Simulation summary

| compound | space group | functional | calculated bandgap energy [eV] |
|---|---|---|---|
| sodium calcium tantalum nitride (NaCaTa2N4) | P2/m | HSE | 0.00 |